Calculated properties

compound, space group, theory, result
Cr3 Fe2 O12, P21/c, r²SCAN+U, average Bader charge of Fe 2.05 e; average Bader charge of Cr 2.24 e; average Bader charge of O -0.90 e
MnAu4Sn, P4/mmm, DFT-r2SCAN, average Bader charge of Mn 1.07 e; average Bader charge of Au -0.47 e; average Bader charge of Sn 0.81 e